Crystal & Symmetry & Method & Remark & Result \\
\hline
Ag2Te & P212121 & r2SCAN+SOC & The undoped crystal's own electrons and holes change the coefficient by 10 μV/K or more up to 10²⁰ per cm³ at 300 K, up to 10²⁰ at 600 K and up to 10²⁰ at 900 K, and the second set's often at heavier doping and lower temperature too. Those values, of which some even have their sign reversed, hang on the overlap, and on giving electrons and holes the same relaxation time. r2SCAN can close a real gap. HSE06 gives these bands no gap & intrinsic carrier concentration n$_i$ at T = 300 K 2e+19 cm^-3; intrinsic carrier concentration n$_i$ at T = 600 K 2.7e+19 cm^-3; intrinsic carrier concentration n$_i$ at T = 900 K 3.8e+19 cm^-3 \\
monoclinic Bi$_2$SrBaO$_6$ & No. 4 & HSE06+SOC & - & intrinsic carrier concentration n$_i$ at T = 600 K 4.7e+15 cm^-3; intrinsic carrier concentration n$_i$ at T = 900 K 2.3e+17 cm^-3 \\
rhombohedral Ga$_2$HgSe$_2$ & No. 166 & r2SCAN+SOC & - & intrinsic carrier concentration n$_i$ at T = 900 K 1.2e+16 cm^-3 \\
orthorhombic AlSr$_3$As$_3$ & No. 64 & HSE06+SOC & - & intrinsic carrier concentration n$_i$ at T = 900 K 7.8e+15 cm^-3 \\
hexagonal PbTe & No. 194 & HSE06+SOC & - & intrinsic carrier concentration n$_i$ at T = 300 K 2e+19 cm^-3; intrinsic carrier concentration n$_i$ at T = 600 K 4.2e+19 cm^-3; intrinsic carrier concentration n$_i$ at T = 900 K 7.7e+19 cm^-3 \\
orthorhombic TiNiSi & Pnma & HSE06+SOC & - & intrinsic carrier concentration n$_i$ at T = 300 K 1.5e+20 cm^-3; intrinsic carrier concentration n$_i$ at T = 600 K 2.3e+20 cm^-3; intrinsic carrier concentration n$_i$ at T = 900 K 4e+20 cm^-3 \\
monoclinic Bi$_2$Ba$_5$O$_2$ & No. 12 & HSE06+SOC & - & intrinsic carrier concentration n$_i$ at T = 600 K 3.1e+15 cm^-3; intrinsic carrier concentration n$_i$ at T = 900 K 2.5e+17 cm^-3 \\
trigonal ScCuS$_2$ & No. 156 & r2SCAN+SOC & The undoped crystal's own electrons and holes change the coefficient by 10 μV/K or more up to 10¹⁸ per cm³ at 900 K, and the second set's often at heavier doping and lower temperature too. Those values hang on the gap, and on giving electrons and holes the same relaxation time. r2SCAN usually makes a gap too narrow. HSE06 gives these bands a gap of 1.89 eV & intrinsic carrier concentration n$_i$ at T = 600 K 5.5e+15 cm^-3; intrinsic carrier concentration n$_i$ at T = 900 K 3.8e+17 cm^-3 \\